DFT results

Crystal & Space group & Method & Long-wavelength refractive index (mean over directions) \\
\hline
trigonal HfPt$_2$O$_6$ & P$\bar{3}$1m & GGA-PBEsol & 2.838 \\